MgCdZn3Te5 (space group Imm2), (100)-oriented surface, 4.4 Å slab by DFT-HSE06 -> VBM depth below vacuum 5.89 eV
ordered Hf0.5Zr0.5N (space group P63/mmc), (11-20)-oriented surface, 7.9 Å slab by GAM -> DOS within ~0.2 eV of E_F 0.369 states/eV per atom
Cu2AlTeSe2 (space group Cmc21) by PET-MAD-S 1.6 (machine-learned potential) -> formation enthalpy -0.46 eV per atom
CaLaZnIn (space group F-43m), (110) surface, 10.7 Å film by DFT-r2SCAN -> workfunction 3.32 eV
Ni4AgAl5 (space group P4/mmm), (101)-oriented surface, 11.3 Å slab by r²SCAN+rVV10 -> DOS within ~0.2 eV of E_F 0.436 states/eV per atom
Ti2MoAl, (110) film, about 14 Å thick by DFT-r2SCAN -> workfunction 4.60 eV
NaAg2Tl3S6 (space group C2/m) by PET-MAD-S 1.6 (machine-learned potential) -> transverse acoustic velocity v_T in polycrystalline form 1.433 km s⁻¹, Debye temperature (elastic) 173.9 K
In3Al2NP4 (space group Cm), neutral H interstitial, 30-atom cell by r²SCAN+D3(BJ) -> net spin magnetisation per cell 1 Bohr magnetons, largest on-site spin moment 0.092 Bohr magnetons
YAgAl4Ge2 (space group R-3m), (11-20) surface, 4.2 Å film by DFT-HSE06 -> workfunction 4.21 eV
Pd5Ni (space group R32), (10-10)-oriented surface, 5.4 Å slab by GAM -> workfunction 4.71 eV
Ba2Cu3O5 (space group Immm), (010)-oriented surface, 7.9 Å slab by DFT-HSE06 -> calculated bandgap 0.00 eV
lithium platinate (Li2PtO3) (space group C2/m) by SevenNet-0+D3(BJ) (machine-learned potential) (remark: without LO-TO splitting) -> highest Γ-point phonon frequency 569 cm⁻¹
LiCaSb (space group Pnma), (001)-oriented surface, 12.3 Å slab by DFT (LDA) -> E_surf 0.87 J/m2
ZrRh6Ge4 (space group P-6m2), Sn at the Ge position (6-fold site), doped with 12.5% tin by DFT-r2SCAN -> DOS within ~0.4 eV of E_F 0.447 states/eV per atom
trirutile WV2O6, (100)-oriented surface, 7.0 Å slab by HSE12s (remark: doubtful: the run may have ended in a false, metastable or unconverged electronic or spin state) -> calculated bandgap 0.62 eV
TaNb11 (space group Immm), (001)-oriented surface, 14.8 Å slab by MACE-MPA-0 (machine-learned potential) -> E_surf 2.23 J/m2
Cs2In2As2O (space group C2/m), (010) surface, 6.5 Å film by AM05 (remark: doubtful: it includes the strain energy of another functional's geometry) -> E_surf 0.45 J/m2
NiCu2Al4 (space group I4/mmm) by DFT-r2SCAN -> cell length a 5.743 Å, c lattice constant 5.865 Å
NbV2 (space group P63/mmc), (10-10)-oriented surface, 4.4 Å slab by DFT-r2SCAN -> E_surf 2.82 J/m2
Ba2Ag4Sn3Ge (space group Amm2) by DFT-r2SCAN -> transverse acoustic velocity v_T in polycrystalline form 1.981 km s⁻¹, Debye temperature (elastic) 221.9 K
WCl2Br2 (space group Immm), neutral W-on-Br antisite defect (site 1 of 2), periodic cell with 30 atoms by rev-vdW-DF2 -> net spin magnetisation per cell 1.075 Bohr magnetons, largest on-site spin moment 0.636 Bohr magnetons
IrAlF6 (space group R-3), Ru at the Ir position, substituted fraction x = 1/4 by mBEEF (remark: doubtful: it includes the strain energy of another functional's geometry) -> substitution energy -2.00 eV
Sr3CaSe4 (space group Pm-3m), Ba substituting for Sr, 1 in 12 by DFT-PBEsol -> calculated largest energy gap near the Fermi level 1.998 eV, calculated E_LUMO − E_HOMO 1.998 eV
CaAuBi (space group Cmc21), Cd at the Au position, substituted fraction x = 1/8 by rev-vdW-DF2 -> DOS within ~0.4 eV of E_F 0.341 states/eV per atom